clean (100) surface of TiN, reaction [C4H4N]* + Mo(CO)6 → [C4H4N]Mo(CO)5* + CO at a full inhibitor layer of pyrrole (bound by pyrrole → C4H4N* + ½ H2; 3.9 per nm²), 1.78 nm² cell, gas at 10 Pa by transition-state theory on rev-vdW-DF2//r²SCAN+rVV10 (remark: not checked against measurements; an unconfirmed saddle; other bonds change too; with estimated vibrations) => common logarithm of the net per-site reaction rate in s⁻¹ at 150 °C, competition from other reactions ignored -12.7, common logarithm of the net per-site reaction rate in s⁻¹ at 250 °C, competition from other reactions ignored -10.6, common logarithm of the net per-site reaction rate in s⁻¹ at 350 °C, competition from other reactions ignored -9.2
amorphous HfO₂ film surface with an areal OH density of 6.7/nm², HfCl4 adsorbed on a full inhibitor layer of pivalic acid (bound by tBuCOOH + OH* → C5H9O2* + H2O; 3.3 per nm²), 1.19 nm² cell by rev-vdW-DF2//r²SCAN+rVV10 (remark: not checked against measurements; it binds more strongly between the inhibitors; one patch of a glass that a learned potential made) => adsorption energy for molecular (undissociated) adsorption, negative if favorable -0.36 eV
bare W(110), H2 adsorbed on a full inhibitor layer of 1,3-dimethylimidazol-2-ylidene (bound by IMe → C5H7N2* + ½ H2; 3.4 per nm²), 1.48 nm² cell by transition-state theory on r²SCAN+rVV10 (remark: this method missed its lab check on layers' densities and losses) => log10(ν_des / s⁻¹) for desorption of the intact molecule at 250 °C 12.2, log10 k_des (k_des in s⁻¹) for desorption of the intact molecule at 150 °C 12.7, log10 k_des (k_des in s⁻¹) for desorption of the intact molecule at 250 °C 12.6, log10 k_des (k_des in s⁻¹) for desorption of the intact molecule at 350 °C 12.5, log10 k_des (k_des in s⁻¹) for desorption of the intact molecule at 450 °C 12.4
bare Cu(110), MoCl5 adsorbed on a full inhibitor layer of butanethiol (bound by BuSH → C4H9S* + ½ H2; 5.6 per nm²), less one molecule per cell,, 1.08 nm² cell by r²SCAN+rVV10 (remark: not checked against measurements; it binds more strongly between the inhibitors; the adsorbed precursor is ionized, so this holds only at about one per cell) => adsorption energy for molecular (undissociated) adsorption, negative if favorable -1.62 eV
Ru(0001) with O adatoms occupying 25% of the hcp hollow sites in a (2×2) array, reaction Hf(OtBu)4 → Hf(OtBu)3* + OtBu* (Hf(OtBu)4 = tetrakis(tert-butoxo)hafnium), 1.76 nm² cell by optB88-vdW//r²SCAN+rVV10 (remark: r2SCAN+rVV10 missed its lab check on barriers; the saddle covers only part of the step; the saddle may be that of another motion) => ETS relative to the separated reactants -1.49 eV
hydroxylated wurtzite ZnO(0001) (5.6 bridging OH/nm²), reaction O-H* + MoCl5 → O-MoCl4* + HCl, 1.08 nm² cell by rev-vdW-DF2//r²SCAN+rVV10 (remark: r2SCAN+rVV10 missed its lab check on barriers; a higher saddle may lie on the way; the polar slab has an unscreened field; the saddle may be that of another motion) => ETS relative to the separated reactants -2.75 eV
amorphous Al₂O₃ film surface with an areal OH density of 7.2/nm², reaction O-[C3H9Si]* + InMe3 → O-InMe2* + [C3H9Si]Me (InMe3 = trimethylindium) at a full inhibitor layer of (dimethylamino)trimethylsilane (bound by SiMe3(NMe2) + H* → SiC3H9* + C2H7N; 2.7 per nm²), 1.11 nm² cell, gas at 10 Pa by transition-state theory on ωB97M-V//r²SCAN+rVV10 (remark: not checked against measurements; one patch of a glass that a learned potential made; the slab has a lower form; with estimated vibrations) => common logarithm of the net per-site reaction rate in s⁻¹ at 150 °C, competition from other reactions ignored -13.4, common logarithm of the net per-site reaction rate in s⁻¹ at 250 °C, competition from other reactions ignored -11.0, common logarithm of the net per-site reaction rate in s⁻¹ at 350 °C, competition from other reactions ignored -9.4
Si(100)-(2×1), with one OH and one H on each dimer, and every OH on the same side of the row, reaction Si-H* + Ru(tmm)(CO)3 → Si-Ru(CO)3(tmm·H)* (Ru(tmm)(CO)3 = tricarbonyl(trimethylenemethane)ruthenium), 1.18 nm² cell, gas at 10 Pa by transition-state theory on ωB97M-V//r²SCAN+rVV10 (remark: r2SCAN+rVV10 missed its lab check on sticking probabilities; from a constrained structure, not a true saddle; with estimated vibrations) => log10 of the surface reaction rate constant relative to the adsorbed state, k in s⁻¹, T = 250 °C -6.0
amorphous SiO2 with 4.1 OH per nm², dicarbonyl(cyclopentadienyl)cobalt adsorbed on a full inhibitor layer of acetic acid (bound by AcOH + OH* → C2H3O2* + H2O; 3.4 per nm²), less one molecule per cell,, 1.45 nm² cell by transition-state theory on rev-vdW-DF2//r²SCAN+rVV10 (remark: not checked against measurements; one patch of a glass that a learned potential made; the slab has a lower form; with estimated vibrations) => Arrhenius desorption activation energy of the intact molecule at 250 °C 0.50 eV, log10 k_des (k_des in s⁻¹) for desorption of the intact molecule at 150 °C 11.2, log10 k_des (k_des in s⁻¹) for desorption of the intact molecule at 250 °C 12.4
non-crystalline Si₃N₄ with 4.3 surface NH₂ and 4.3 surface NH per square nanometer, reaction N-H* + Hf(NMe2)4 → N-Hf(NMe2)3* + HNMe2 (Hf(NMe2)4 = tetrakis(dimethylamido)hafnium) at a full inhibitor layer of (3-aminopropyl)triethoxysilane (bound by APTES → SiC9H22NO3* + H*; 1.7 per nm²), 1.16 nm² cell, gas at 10 Pa by transition-state theory on optB88-vdW//r²SCAN+rVV10 (remark: not checked against measurements; an unconfirmed saddle; its edge-sharing tetrahedra may be unusually reactive; one patch of a glass that a learned potential made; the reference layer relaxed to a lower form; the slab has a lower form; with estimated vibrations) => log10 of the surface reaction rate constant relative to the adsorbed state, k in s⁻¹, T = 250 °C 2.6
model Ru native oxide: disordered RuO₂ overlayer on Ru(0001), 3.8 OH per nm², dichlorobis(cyclopentadienyl)hafnium adsorbed, 1.57 nm² cell, gas at 10 Pa by transition-state theory on r²SCAN+rVV10 (remark: not checked against measurements; includes a rearrangement of the surface; one patch of a glass that a learned potential made) => log10(equilibrium coverage) of the molecularly adsorbed species at 250 °C, as a fraction of sites and with reactions neglected -0.6
bare Mo(110), MoO2Cl2 adsorbed on a full inhibitor layer of (dimethylamino)dimethyl(octyl)silane (bound by SiMe2(nOct)(NMe2) → SiC12H28N* + ½ H2; 2.6 per nm²), 1.54 nm² cell, gas at 10 Pa by transition-state theory on r²SCAN+rVV10 (remark: not checked against measurements; the adsorbed precursor is ionized, so this holds only at about one per cell; with estimated vibrations) => log10(equilibrium coverage) of the molecularly adsorbed species at 400 °C, as a fraction of sites and with reactions neglected -3.1
bare TiC(100), reaction Hf(NMe2)4 → C8H23HfN4* + H* (by C-H scission; Hf(NMe2)4 = tetrakis(dimethylamido)hafnium) at a full inhibitor layer of butanethiol (bound by BuSH → C4H9S* + H*; 2.5 per nm²), less one molecule per cell,, 1.21 nm² cell by r²SCAN+rVV10 (remark: not checked against measurements; crowded by its periodic images) => activation barrier from the adsorbed state 2.21 eV